Simulation summary

| crystal | system | functional | remark | change in electron barrier height at the top interface relative to the stoichiometric interface [eV] |
|---|---|---|---|---|
| (001)-oriented polar orthorhombic Hf0.5Zr0.5O2 (space group Pca2_1) between short-circuited (110)-oriented molybdenum electrodes | 8 cation planes thick, ordered alloy, bcc Mo strained to fit the film, abrupt single-domain model, polarization counted from cubic fluorite, with Nb in place of all the outermost cations and 1/2 O added for each outermost cation at its top interface, polarized toward the top interface | RPBE on r²SCAN+rVV10 geometries | not checked against measurements | 0.22 |